At the vdW-DF3-opt1 level, Mg5S2Se2Te2Zn (P1, triclinic) shows an average volume per atom of 26.3 Å3/atom.

According to r2SCAN+D3(BJ), SrCaGaSbO6 (I-4) (remark: doubtful: the cell and its end members may not have kept one structure) has an energy relative to the composition-weighted average of Sr2GaSbO6 and Ca2GaSbO6 in their I4/m forms of 5.103 meV atom⁻¹.

At the r2SCAN-L level, Nb4TiCN4 (P-6m2) shows an average volume per atom of 10.8 Å3/atom.

At the HSE12 level, AlAs4Ga2In (P-42m, tetragonal) shows a theoretical band gap Eg of 1.55 eV.

According to r2SCAN+rVV10, Cl6HfLi2 (R-3, rhombohedral) (-3% uniaxial strain along [11-20], other dimensions held) has an energy difference ΔE with respect to the unstrained lattice of 3.542 meV atom⁻¹ and a uniaxial stress σ (positive in tension) of -1.785 GPa.

According to r2SCAN, Cd3Se7Zn4 (R3m, rhombohedral) (+1% biaxial strain in the (0001) plane) has a min. optical phonon freq. at Γ (imag. as negative) of 21.55 cm^-1.

According to r2SCAN, CaI6Sr2 (P-62m, hexagonal) has a theoretical band gap Eg of 3.35 eV.

At the r2SCAN+D3(BJ)-ATM+SOC level, AuCuInY (Imm2, orthorhombic) shows a near-Fermi-level density of states (DOS, window half-width ≈ 0.4 eV) of 0.349 states/eV per atom.

At the PBEsol+D3(BJ) level, CdMg2Se4Zn (P3m1, trigonal) shows an E_f of -0.83 eV per atom.

At the PBEsol level, As5BGa4 (I-4m2, tetragonal) shows a min. optical phonon freq. at Γ (imag. as negative) of 59.10 cm^-1.

At the PBEsol level, VFeSb (P63/mmc) (remark: doubtful) shows a total magnetic moment per atom of 0.18 μB per atom.

At the PBEsol level, RuPtNiAl3 (P4mm) shows an electron-phonon resistivity at 300 K of 11.6 uOhm cm.

According to PBEsol, CaSiZn (Imma, orthorhombic) has a longitudinal wave velocity of the polycrystalline aggregate of 5.677 km/s, a S-wave velocity of the polycrystalline material of 3.405 km/s and a θD^el of 427.2 K.

At the PBEsol level, Cu2HfS3 (P2_1/m, monoclinic) shows a bulk modulus K of 59 GPa.

According to OFR2, Cu3Ta4 (P6/mmm, hexagonal) has a near-Fermi-level density of states (DOS, window half-width ≈ 0.4 eV) of 0.808 states/eV per atom.

At the LDA level, AuBa4 (Pm-3m, cubic) shows a near-Fermi-level density of states (DOS, window half-width ≈ 0.2 eV) of 0.890 states/eV per atom.